Calculated properties

- ZrO2(-111) (monoclinic, hydroxylated, bridging OH at 4.5 nm⁻²), surface Zr atom (bonded to 6 O, and to O of the adsorbate; 1.3 Å below the adsorbate-free surface's top heavy atom) beside intact adsorbed H2O2, at a coverage of 0.75/nm²: PBEsol ΔSCF on r2SCAN+rVV10 geometries (remark: its lab check passed, but had no case like this; its calibration, in a metal, may not carry over; at best metastable, as a reacted form is lower; a bond of the surface opens; less sure for a transition metal in a compound) core-level Zr 3d5/2 binding energy (from the vacuum level of the adsorbate-free surface, calibrated to one measured line) 186.07 eV
- rutile SnO2 in P42/mnm, S on O's site, net spin 1 μB at charge +1 and 0 μB at charge 0: DD-r2SCAN + one-dimensional multiphonon theory with HSE06 coupling (remark: one charge is never the lowest (negative U); other routes probably dominate; depends on where the coupling is taken; such values missed their lab check badly, and real capture can be far faster) direct multiphonon capture cross-section at 300 K (electron capture at charge +1) 1.9e-24 cm²
- orthorhombic Hf0.5Zr0.5O2 thin film between (111)-oriented TiN electrodes, with 5.6 additional oxygen atoms per square nanometer, N vacancy (1.1 Å into the electrode from the electrode's outer plane that the polarization points towards; nearest its centre are Ti at 2.0 Å, Ti at 2.0 Å and Ti at 2.0 Å) in a stack: PBEsol on r2SCAN geometries (remark: atoms' shifts narrowly missed their lab check; one small model of the interface; the oxide has a head-to-head domain wall) initial-state Ti 2p binding-energy shift caused by the defect (mean over 3 atoms 2.0 Å from the defect's centre) -0.32 eV, initial-state Ti 2p binding-energy shift caused by the defect (mean over 3 atoms 2.2 Å from the defect's centre) -0.24 eV, initial-state O 1s binding-energy shift caused by the defect (one atom 2.9 Å from the defect's centre) 0.03 eV, initial-state N 1s binding-energy shift caused by the defect (mean over 6 atoms 3.0 Å from the defect's centre, the lower in value of 2 sorts there) -0.04 eV, initial-state N 1s binding-energy shift caused by the defect (mean over 3 atoms 3.0 Å from the defect's centre, the higher in value of 2 sorts there) 0.07 eV, initial-state O 1s binding-energy shift caused by the defect (one atom 3.0 Å from the defect's centre) 0.08 eV
- NiSi2 in Fm-3m, Cr on Ni's site, rich limits set by the pure elements or spontaneous vacancies, ignoring other compounds: PBEsol on r2SCAN geometries (remark: not checked against measurements) solution energy (Ni-rich, Cr from bulk Cr) 0.60 eV, solution energy (Si-rich, Cr from bulk Cr) -0.75 eV
- amorphous ternary oxide containing indium and zinc in a mole ratio of 1 to 2, In atom (bonded to 6 O; 3.91 Å from the defect) at an O vacancy holding one H (charge +1; as H on metal; the missing O was bonded to 5 Zn; nearest metals Zn at 1.9 Å, Zn at 2.0 Å, Zn at 2.1 Å, Zn at 2.4 Å and Zn at 2.5 Å): LAK on r2SCAN geometries (remark: such values missed their lab check, which had only other elements; a learned potential made the glass; the sign means little, as η is near 1) quadrupole coupling C_Q of ¹¹⁵In -134 MHz
- Ti in P6_3/mmc, hexagonal, freestanding (0001) thin film (t = 0.7 nm), 3-atomic-layer-thick film: DFT-r2SCAN (remark: magnetic here, unlike the bulk, perhaps spuriously; functionals differ widely on its moments) largest atomic magnetic moment 0.97 μB, lowest atomic magnetic moment (negative if opposed to the largest) -0.24 μB, net sum of the atomic magnetic moments (per 3-atom cell) 1.70 μB
- clean β-Si3N4(10-10) surface, surface N atom (bonded to 3 Si; 2.0 Å below the adsorbate-free surface's top heavy atom; N-Si 1.72 to 1.75 Å) beside reacted InMe3 (split into CH3In (on N) and 2 × CH3 (on Si)), at a coverage of 0.76/nm²: r2SCAN ΔSCF on r2SCAN+rVV10 geometries (remark: its lab check passed, but had no case like this; other products may be lower) core-level N 1s binding energy (from the vacuum level of the adsorbate-free surface, calibrated to one measured line) 402.77 eV, core-level N 1s binding-energy shift (relative to the substrate's own line) -0.74 eV, initial-state part of the N 1s shift (relative to the substrate's own line) -0.69 eV, final-state (screening) part of the N 1s shift (relative to the substrate's own line) -0.05 eV
- reaction Ru(cymene)(chd)* + O* → Ru(chd)* + cyclo[C(CH(CH3)2)CHCHC(CH3)(O)CHCH]* on Ru(10-11), chd: 1,3-cyclohexadiene, cymene: p-cymene: r2SCAN+rVV10//rev-vdW-DF2 (remark: this method puts whole depositions too far uphill; an adsorbate's ring lies on the surface, and has nearly left its metal) reaction energy (each species adsorbed separately) -2.44 eV